r²SCAN run on amorphous In-Zn oxide (In:Zn = 1:5), O vacancy holding one H (charge 0; as H on metal; the missing O was bonded to 3 In; nearest metals In at 2.1 Å, In at 2.2 Å, In at 2.8 Å, In at 3.5 Å and Zn at 3.6 Å) (remark: not checked against measurements; a learned potential made the glass; it may ionize in a larger cell; this form is never the stable one in HSE06) finished: standard deviation of the whole ESR pattern from In, Ga and H hyperfine splittings = 640.2 mT, standard deviation of the whole ESR pattern from In, Ga and H hyperfine splittings (without the nucleus that adds most) = 5.8 mT, participation ratio of the spin (as a share of a cell of about 150 atoms) = 0.033
r2SCAN+rVV10//rev-vdW-DF2 run on dissociation of adsorbed MoF6 into MoF5* and F* on Si-terminated MoSi2(112) (tetragonal phase) bearing 6.5 CH3 per nm², simulation cell of 1.24 nm² in the surface plane (remark: the same calculation in rev-vdW-DF2 missed its lab check on clean surfaces' barriers; the surface itself rearranges; the layer rearranges into a higher form than its reference, and a lower one may exist; the layer has a lower arrangement that the search missed; the saddle has no imaginary mode on a rigid slab; may include a further rebuilding of the surface; the saddle is mainly another motion than the bond's breaking) finished: activation barrier from the adsorbed reactant = 0.52 eV
HISS run on a Ge dangling bond (backed by two Ge and one O) near the interface of HfO2 on Ge(001), 0.4 Å into the Ge from interface 2, the lower (001) face of Ge against HfO2, total charge 0, reaction: Ge-H → bare Ge + H in a nearby bond (remark: one path at one site in one model; not checked against measurements) finished: reaction energy (final less initial state) = 1.42 eV
r²SCAN run on amorphous In-Zn mixed oxide with a molar In-to-Zn ratio of 2:1, O atom (bonded to 2 In and 2 Zn; 2.94 Å from the defect) at interstitial H (charge +1; as a hydroxyl; nearest metals Zn at 2.3 Å, In at 2.6 Å, In at 2.7 Å, In at 2.8 Å and In at 3.0 Å) (remark: not checked against measurements; a learned potential made the glass; without the cell's charged background, about 0.2 eV higher per unit of positive charge; with the core hole its sign may differ) finished: initial-state O 1s binding-energy shift (relative to its element's mean in the defect-free film) = 0.30 eV, initial-state O 1s binding-energy shift (relative to the same atom without the defect) = 0.16 eV
LAK on r2SCAN geometries run on amorphous InGaZnO_x (In/Ga/Zn molar ratio 2/3/1), O atom (bonded to 1 In, 1 Ga and 2 Zn at 1.92 to 2.29 Å), defect-free quenched configuration #5 (remark: such values missed their lab check; a learned potential made the glass) finished: quadrupole coupling C_Q of ¹⁷O = -2.15 MHz
DFT-LDA run on parallel GaSe-type AlS/HfS2 heterobilayer (AlS on top) in AbC/AbbA stacking, stacking sequence read from the bottom up, capital letters denote anions, lattice-matched by strain (remark: not checked against measurements) finished: interlayer spacing between the facing atomic planes = 2.890 Å, electrostatic potential step (vacuum above minus below) = 130.3 mV, interlayer shear mode of rigid layers = 21.2 cm-1, interlayer breathing mode of rigid layers = 38.8 cm-1
rev-vdW-DF2//r2SCAN+rVV10 run on initially bare Si0.5Ge0.5(100), with buckled dimers (p(2×2)), after adsorbing 6.5 O per nm², reaction 1/2 O2(g) → O(surface), 1.23 nm² cell (remark: r2SCAN+rVV10 missed its lab check on metals; a rebuilt layer, which a real surface needn't reach; one random arrangement of the alloy) finished: mean reaction energy (from zero up to this coverage) = -4.01 eV, mean reaction energy (from 3.3 per nm² up to this coverage) = -4.24 eV
harmonic transition-state theory on RPBE//rev-vdW-DF2 run on reaction ZrCpCl3* + H* → ZrCpCl2* + HCl* on Si-terminated ZrSi2(021) (axes c < a < b) (remark: the barrier may be too low, as DFT didn't follow the whole path) finished: log10 of the forward rate constant in s⁻¹ (200 °C, per site at unit coverages) = -3.6, log10 of the forward rate constant in s⁻¹ (300 °C, per site at unit coverages) = -0.6, log10 of the forward rate constant in s⁻¹ (400 °C, per site at unit coverages) = 1.4, log10 of the backward rate constant in s⁻¹ (300 °C, per site at unit coverages) = 8.0
harmonic transition-state theory on r2SCAN+rVV10//rev-vdW-DF2 run on the reaction Ti(CH3)Cl3* + H* → Ti(CH3)Cl2* + HCl* on Al-terminated γ-TiAl(110) precovered with 8.8 H per nm², 1.37 nm² cell (remark: the same calculation in rev-vdW-DF2 missed its lab check on clean surfaces' barriers; the energy of spin polarization is rev-vdW-DF2's; only an estimate, as no saddle converged; the slab's lower magnetic state isn't used; may be too fast, as any rise to the separated fragments isn't counted) finished: log10 of the forward rate constant in s⁻¹ (200 °C, per site at unit coverages) = -11.0, log10 of the forward rate constant in s⁻¹ (300 °C, per site at unit coverages) = -6.5, log10 of the forward rate constant in s⁻¹ (400 °C, per site at unit coverages) = -3.3
LAK on r2SCAN geometries run on a-Ga2O3, Ga atom (bonded to 4 O; 2.63 Å from the defect) at an O vacancy holding one H (charge +1; as H on metal; the missing O was bonded to 3 Ga; nearest metals Ga at 1.6 Å, Ga at 2.8 Å, Ga at 3.0 Å, Ga at 3.1 Å and Ga at 3.3 Å) (remark: such values missed their lab check; a learned potential made the glass) finished: quadrupole coupling C_Q of ⁷¹Ga = 17.1 MHz
r2SCAN+rVV10//rev-vdW-DF2 run on IrF adsorbed on Si-terminated IrSi(011) (b < a < c) precovered with 5.1 F nm⁻², simulation cell of 1.57 nm² in the surface plane (remark: the same calculation in rev-vdW-DF2 missed its lab check on clean surfaces; the surface itself rearranges) finished: formation energy (against Ir(s), HF(g) and H2(g)) = 1.06 eV, change in adsorption energy from the clean surface (positive if weaker) = 0.38 eV
ωB97M-V//r2SCAN+rVV10 run on clean m-ZrO2(001), etch step CH3Cl(g) → CH3 (on 1 O) + Cl (on 2 Zr) (CH3Cl breaking its C-Cl bond), lateral cell area of 1.07 nm² (remark: not checked against measurements; the surface is metastable, as it has a lower form) finished: adsorption energy before reaction (negative if bound) = -0.88 eV, reaction energy (from the separated reactants to the product) = -2.08 eV
ωB97X-D3(BJ) run on reaction of InCl3 with CH3SH to form In(CH3S)Cl2 and HCl in the gas phase finished: In-S distance (new bond in the first product) = 2.33 Å, In-S Mayer bond order (new bond in the first product) = 1.15, Hirshfeld charge on the In in the first product = 0.59 e, H-Cl distance (new bond in the second product) = 1.28 Å, H-Cl Mayer bond order (new bond in the second product) = 0.99
r2SCAN+rVV10//rev-vdW-DF2 run on the reaction CH3OH* → CH3O* + H* on Mo(321) precovered with 1.2 PhEt per nm², 1.67 nm² cell, PhEt: ethylbenzene (remark: the same calculation in rev-vdW-DF2 missed its lab check on clean surfaces' barriers; the clean surface's cell may differ in width) finished: energy of the transition state less that on the clean surface, both relative to the gas = 0.09 eV
r²SCAN run on rhombohedral aluminum trifluoride, substitutional vanadium impurity at the Al site finished: Bader charge of the V atom (defect charge +2) = 2.66 e, Bader charge of the V atom (defect charge +1) = 2.47 e, Bader charge of the V atom (defect charge 0) = 2.16 e, Bader charge of the V atom (defect charge -1) = 1.63 e
ωB97M-V/C-PCM//B3LYP-D4 run on oxidative reaction of the HO2⁻ ion with the Ge–Ge linkage of GeH2(GeH3)–GeH3 (a molecular model of germanium) in aqueous medium, etchant 1 mol dm⁻³, 1 additional explicit solvent water, single-step oxidation (remark: this method missed its lab check; with so few waters the barrier may be far off; ωB97M-V's barriers for Ge and SiGe are far above those from measured etch rates) finished: Gibbs energy barrier at 25 °C (largest rise from the reactants or any minimum reached first) = 93.8 kJ/mol, log10 of the Eyring rate per bond in s⁻¹ (25 °C, 1 mol/L of etchant) = -3.6
LC-ωPBE-D3(BJ)/SMD//B3LYP-D4 run on F⁻-induced Si–Si bond scission in the silicon model cluster SiH(SiH3)2–SiH3 in water, 4 extra explicit H2O, [etchant] = 1 M, associative pathway (remark: this method missed its lab check) finished: Gibbs energy barrier at 25 °C (largest rise from the reactants or any minimum reached first) = 128.0 kJ/mol, log10 of the Eyring rate per bond in s⁻¹ (25 °C, 1 mol/L of etchant) = -9.6
PBEsol on rescaled r2SCAN geometries run on NbAs (I41md), free-standing 0.68 nm thick (112) film, 6 atomic layers, unlike faces with the top one Nb-terminated, with 3.2 N atoms/nm² adsorbed in an ordered layer on the top face, 300 K, current along [11-1] (remark: not checked against measurements; functionals differ widely on its moments) finished: ballistic conductance per width (Fermi level shifted by -0.2 eV) = 1.26 G₀/nm, ballistic conductance per width (Fermi level shifted by -0.1 eV) = 1.41 G₀/nm, ballistic conductance per width (Fermi level shifted by +0.1 eV) = 2.68 G₀/nm, ballistic conductance per width (Fermi level shifted by +0.2 eV) = 2.68 G₀/nm
r2SCAN ΔSCF on HSE06 geometries run on SiO2/4H-SiC (polar faces), Si atom (bonded to 3 C at 1.86 to 1.88 Å and 1 Si at 2.18 Å; bonded to the added Si; 1.4 Å into the 4H-SiC from the interface at the C face (000-1) of 4H-SiC) at Si on C's site (charge 0; 0.4 Å into the 4H-SiC from the interface at the C face (000-1) of 4H-SiC) in a stack (remark: atoms' shifts narrowly missed their lab check; one small model of the interface; the frozen core made Si's shifts 12% too large in test molecules) finished: core-level Si 2p binding-energy shift (relative to the same atom without the defect) = -0.68 eV
r2SCAN+rVV10 run on bare C54-phase TiSi2(001), Zr atom (bonded to 3 N and 5 C, and to Si of the surface) of intact adsorbed ZrCp(NMe2)3, adsorbed at a surface density of 0.64 × 10¹⁴ per cm² (remark: the thin slab distorts; the surface is metastable, as it has a lower form; at best metastable, as a reacted form is lower) finished: shortest bond length Zr-N = 2.32 Å, longest bond length Zr-N = 2.35 Å, shortest bond length Zr-C = 2.64 Å, longest bond length Zr-C = 2.71 Å, bond length Zr-Si (to the surface) = 2.78 Å, height above the adsorbate-free surface's top heavy atom = 2.7 Å
RPBE run on tetragonal lanthanum disilicide (I4_1/amd), v(Si)-N(i), in a hole beside the vacant site (remark: not checked against measurements) finished: formation energy relative to that of N's most stable site (extreme La-rich limit, where a native defect costs no energy) = 0.00 eV, formation energy relative to that of N's most stable site (extreme Si-rich limit, where a native defect costs no energy) = 0.75 eV, formation energy relative to that of N's most stable site (chemical potentials midway between their two extremes) = 0.07 eV
transition-state theory on PBEsol run on a single Mn adatom at a B step (with a triangular microfacet) of Rh(111) (remark: the same calculation in r2SCAN+rVV10 missed its lab check on barriers) finished: rate per path of hopping along the step's foot (25 °C) = 800000 s⁻¹, rate per path of hopping along the step's foot (100 °C) = 1.6e+07 s⁻¹, rate per path of hopping along the step's foot (250 °C) = 4.8e+08 s⁻¹, rate per path of hopping along the step's foot (400 °C) = 3.2e+09 s⁻¹
DFT-LDA run on wurtzite AlN with Mg on 25% of the cation sites and Hf on 25% of the cation sites, with the dopants filling adjacent basal planes in turn, stress-free, Al24Mg12Hf12N48 cell finished: static permittivity perpendicular to c (at fixed strain) = 9.82, static permittivity along c (at fixed strain) = 10.94
r2SCAN+rVV10//rev-vdW-DF2 run on reaction Cu(acac)2(g) + 2/3 NH3(g) → Cu(s) + 2 CH3CCH(g) + 2 CH2CO(g) + 1/3 N2(g) + 2 H2O(g), acac: acetylacetonate (remark: this method missed its lab check, putting depositions too far uphill) finished: electronic reaction energy = 6.78 eV, reaction free energy with each gas at 1 bar (200 °C) = 2.59 eV, reaction free energy with each gas at 1 bar (300 °C) = 1.81 eV, reaction free energy with each gas at 1 bar (400 °C) = 1.05 eV